DFT results

According to harmonic transition-state theory on r²SCAN+rVV10//rev-vdW-DF2, the reaction SiHCl3* → SiCl3* + H* on Ru/Si-terminated CsCl-type RuSi(110) (remark: the same calculation in rev-vdW-DF2 missed its lab check on barriers; the path may rise further; it probably has a faster way to split; only an estimate, as no saddle converged) has a log10 of the forward rate coefficient in s⁻¹ at 200 °C of 11.5, a log10 of the forward rate coefficient in s⁻¹ at 300 °C of 11.6, a log10 of the forward rate coefficient in s⁻¹ at 400 °C of 11.7, a log10 of the reverse rate constant in s⁻¹ at 300 °C, per site at unit coverages of 0.4 and a log10 of the reactive sticking coefficient at 300 °C of -0.4.

At the LDA level, rutile TiO2 with 1 Nd for Ti and 1 Ta for Ti in 8 formula units (lowest arrangement found, stress-free, space group P1, the ideal rutile cell's axes a ≤ b, single domain at 0 K and fixed strain) (remark: the same calculation in r2SCAN+rVV10 missed its lab check; functionals give different forms of the rutile cell; a very soft mode makes the permittivity uncertain along one axis; functionals disagree over twofold along one direction; the cell is polar, so this may be a frozen ferroelectric's response; undoped rutile TiO2 comes out much too soft) shows a lowest eigenvalue of ε(0) of 66.2, a principal static dielectric constant ε2 (ε1 ≤ ε2 ≤ ε3) of 77.3 and a maximum static dielectric eigenvalue ε_max of 162.

According to ωB97M-V//ωB97X-D3(BJ), the gas-phase ion-pair formation e⁻ + WPhCl5 → WCl5⁻ + Ph⁺ + e⁻ (remark: not checked against measurements; far from the other functionals) has a minimum energy thermochemically required for the reaction at 0 K of 5.76 eV.

According to PBE0-D3(BJ)//ωB97X-D3(BJ), the gas-phase ligand-exchange reaction MoOCl4 + Si2H6 → MoH(O)Cl3 + SiH3SiH2Cl (remark: not checked against measurements) has an enthalpy of reaction at 298 K of -32.1 kJ/mol.

According to r2SCAN, an O atom (bonded to 4 In; 2.41 Å from the defect) at an O vacancy (charge +2; the missing O was bonded to 3 In and 1 Zn; nearest metals In at 2.2 Å, In at 2.2 Å, In at 2.4 Å, Zn at 2.9 Å and In at 3.6 Å) in a-InGaZnO (In:Ga:Zn = 2:1:1) (remark: not checked against measurements; a learned potential made the glass; includes a lasting rearrangement of the glass; without the cell's charged background, about 0.2 eV higher per unit of positive charge; with the core hole its sign may differ) has an initial-state oxygen 1s core-electron binding energy minus its mean value in the film without defects of 0.67 eV and a defect-induced initial-state shift in the O 1s binding energy of the same atom of 0.80 eV.

According to r2SCAN, a Ga atom (bonded to 4 O; 3.71 Å from the defect) at interstitial H (charge -1; as H on metal; nearest metals In at 1.7 Å, Ga at 3.1 Å, Ga at 3.5 Å, Zn at 3.7 Å and Ga at 3.7 Å) in amorphous InGaZnO4 of low density (5.24 g/cm³) (remark: not checked against measurements; a learned potential made the glass; usually not the lowest form at this charge; without the cell's charged background, about 0.2 eV higher per unit of positive charge; with the core hole its sign may differ) has an initial-state gallium 1s core-electron binding energy minus its mean value in the film without defects of 0.10 eV and a defect-induced initial-state shift in the Ga 1s binding energy of the same atom of -0.20 eV.

According to PBEsol, polar orthorhombic (Pca21) Hf0.5Zr0.5O2 with Al on 6.25% of the cation sites and W on 3.12% of the cation sites (stress-free, one quasi-random Zr15Hf14Al2WO64 cell) (remark: not checked against measurements; uncertain, as one strain is very soft) has a polycrystalline bulk modulus in the Hill approximation of 190 GPa and a polycrystalline shear modulus in the Hill approximation of 98 GPa.

At the r2SCAN level, a V(Se)-V(W) pair in 2H-WSe2 (2H polytype, experimental lattice constants, charge state 0) shows a q_Bader(Se) averaged over 4 atoms 4.2 Å from the defect center of -0.52 e.

At the LAK on r²SCAN geometries level, an O atom (bonded to 1 In, 2 Ga and 1 Zn; 2.72 Å from the defect) at interstitial H (charge -1; as a hydroxyl; nearest metals Ga at 2.4 Å, Zn at 2.5 Å, Zn at 2.6 Å, Zn at 2.7 Å and Ga at 2.9 Å) in a-InGaZnO (In:Ga:Zn = 1:3:6) (remark: such values missed their lab check; a learned potential made the glass; metals trap two of the electrons, and in HSE06 such forms are almost never as stable as charge +1; includes a lasting rearrangement of the glass) shows a ¹⁷O quadrupole coupling C_Q (eQV_zz/h) of -2.37 MHz.

At the HSE06-D3(BJ)//r²SCAN+rVV10 level, a neutral C atom on P's site in H-covered GaP(001)-2×2 (one H per dimer, 1.18 nm² cell) (remark: r2SCAN+rVV10 missed its lab check) shows a segregation energy from the ninth atomic layer to the top atomic layer (a covered site) (negative if favourable) of -0.94 eV, a segregation energy from the ninth atomic layer to the top atomic layer (a threefold site next to one anion) (negative if favourable) of -0.43 eV, a segregation energy from the ninth atomic layer to the third atomic layer (negative if favourable) of -0.40 eV, a segregation energy from the ninth atomic layer to the fifth atomic layer (negative if favourable) of -0.03 eV and a segregation energy from the ninth atomic layer to the seventh atomic layer (negative if favourable) of -0.09 eV.

At the ωB97M-V//ωB97X-D3(BJ) level, gaseous Al(NCO) (name: (isocyanato)aluminium) shows an energy of the relaxed cation relative to the cation at the neutral geometry of -0.24 eV.

According to r2SCAN, the Na(Si) defect in ordered Ge0.25Si0.75 [P-4m2, No. 115] (ordered alloy, host site 2g (neighbors: 2 × Si, 2 × Ge, ⟨d⟩ = 2.38 Å)) has a nearest-neighbour distance dNN of Na (neighbour: Si), charge +1 of 2.66 Å, a displacement of Na from the lattice site in charge state +1 of 0.74 Å, a nearest-neighbour distance dNN of Na (neighbour: Ge), charge -2 of 2.73 Å and a displacement of Na from the lattice site in charge state -2 of 1.01 Å.